SrNi4Sn2 (space group I4/mcm) | r²SCAN | crystal density 7.84 g/cc | formation energy ΔE_cp relative to the most competing phases 18 meV/atom | E_coh per atom 4.11 eV atom⁻¹ | density of states at the Fermi level 0.66 per eV per atom
LaNi4As2 (space group P4_2/mnm) | r²SCAN | crystal density 8.36 g/cc | formation energy ΔE_cp relative to the most competing phases 91 meV/atom | E_coh per atom 4.62 eV atom⁻¹ | density of states at the Fermi level 0.82 per eV per atom
Sc10Sb3Te3 (space group P-62m) | r2SCAN+rVV10 | crystal density 5.50 g/cc | formation energy ΔE_cp relative to the most competing phases 57 meV/atom | E_coh per atom 4.58 eV atom⁻¹ | density of states at the Fermi level 0.50 per eV per atom
CoGe53 (space group F-43m) | r²SCAN | crystal density 5.29 g/cc | formation energy ΔE_cp relative to the most competing phases 32 meV/atom | E_coh per atom 3.87 eV atom⁻¹ | density of states at the Fermi level 0.04 per eV per atom
CoP2 (space group P2_1/c) | r²SCAN | crystal density 5.17 g/cc | E_coh per atom 4.35 eV atom⁻¹; vs measured: density 5.08 g/cm³ (monoclinic, 300 K)
LiBiSiO4 (space group Pna2_1) | r²SCAN | crystal density 5.78 g/cc | formation energy ΔE_cp relative to the most competing phases 26 meV/atom | E_coh per atom 5.13 eV atom⁻¹
half-Heusler MgCuBi | r²SCAN | crystal density 7.66 g/cc | formation energy ΔE_cp relative to the most competing phases 29 meV/atom | E_coh per atom 2.78 eV atom⁻¹ | density of states at the Fermi level 0.15 per eV per atom
ilmenite-type CoMnO3 | r²SCAN | crystal density 5.67 g/cc | formation energy ΔE_cp relative to the most competing phases -5 meV/atom | E_coh per atom 5.02 eV atom⁻¹